{"formula": "CrScOS2", "sg": "Pnma", "xc": "r2SCAN", "magnetization M [μ_B/atom]": 0.00}
{"formula": "Sn7Rh2Pr3", "sg": "Cmmm", "xc": "r2SCAN", "remark": "4f moments left out", "magnetization M [μ_B/atom]": 0.00}
{"formula": "Hf3GeO8", "sg": "I-42m", "xc": "HSE06", "magnetization M [μ_B/atom]": 0.00}
{"formula": "AlPd6Se2", "sg": "I4mm", "xc": "r2SCAN", "magnetization M [μ_B/atom]": 0.00}